1. D022 TaAl3, Nb substitutional on Ta, sublattice concentration 1/9: HSE06 (remark: doubtful: it includes the strain energy of another functional's geometry) substitution energy -0.50 eV
2. Li2TiTeO6 [R3], Na substituting for Li (3-fold site), 1 in 8: SevenNet-l3i5+D3(BJ) (machine-learned potential) substitution energy 0.82 eV
3. LuAlO3 [Imma], Si substituting for Al, 1 in 8: r²SCAN+rVV10 substitution energy 4.22 eV
4. L12 Ni3Fe, Re substitutional on Ni, sublattice concentration 1/24: PET-OMat-S (machine-learned potential) substitution energy 0.83 eV
5. BaPt2Ga2 [No. 139], La substitutional on Ba, sublattice concentration 1/5: PET-MAD-S 1.6 (machine-learned potential) substitution energy -0.82 eV
6. In2Ga2Al3As7 [No. 8], P substitutional on As (site 3 of 4), sublattice concentration 1/14: PET-OMat-S (machine-learned potential) substitution energy -0.18 eV
7. 1T-HfS2, Ir substitutional on Hf, sublattice concentration 1/9: r²SCAN+rVV10 substitution energy 5.39 eV
8. CsCuS [No. 63], Se substitutional on S, sublattice concentration 1/12: HSE06 substitution energy 0.09 eV
9. BaLa2ZnS5 [I4/mcm], Sr substituting for La, 1 in 8: r2SCAN substitution energy 2.25 eV
10. Y2MnSe4 [No. 141], In substitutional on Mn, sublattice concentration 1/4: r2SCAN substitution energy 1.01 eV
11. CsKMgPb [No. 6], Sb substitutional on Pb, sublattice concentration 1/12: vdW-DF-C09 (remark: doubtful: it includes the strain energy of another functional's geometry) substitution energy -0.89 eV
12. TlBr2I [No. 194], Cl substitutional on I, sublattice concentration 1/8: r2SCAN substitution energy 0.34 eV
13. Ta3Pd [No. 223], Zn substitutional on Pd, sublattice concentration 1/8: PBEsol substitution energy 0.79 eV
14. V2GaC MAX phase, Fe substitutional on Ga, sublattice concentration 1/8: r²SCAN+rVV10 substitution energy 1.07 eV
15. Nb, substitutional Sb dopant, sublattice concentration 1/54: HSE06 (remark: doubtful) substitution energy -1.41 eV
16. Ti5RhPd4 [No. 123], W substitutional on Ti (site 3 of 3), sublattice concentration 1/20: r²SCAN-L (remark: doubtful: it includes the strain energy of another functional's geometry) substitution energy 1.41 eV